Calculated properties

When a free-standing (100) film of 6 cation layers cut from antipolar orthorhombic (Pbca) ZrO2 (indexed on a 10.1 × 5.3 × 5.1 Å cell, with 3 H2O taken up on each face per 27 Å² cell) is calculated with r2SCAN+rVV10 (remark: not checked against measurements; the bare film is only metastable; some molecules are loosely bound and turn easily; sensitive to the arrangement of H), the change in ionisation energy from the bare film (from the bulk band edge, mean of both faces) is -1.28 eV. When a free-standing (011) slab of polar orthorhombic (Pca21) Hf₀.₅Zr₀.₅O₂ with 8 cation layers (1:1 replacement of O with NH on both faces, 3 per face per 37 Å² cell, Hf and Zr occupying alternate planes, polar along c) is calculated with one-shot HSE06 on r2SCAN+rVV10 orbitals and geometries (remark: not checked against measurements; the bare film is only metastable; it may have no barrier to the lower form; sensitive to the arrangement of H; only metastable), the change in ionisation energy from the bare film (from the bulk band edge, mean of both faces) is -0.94 eV.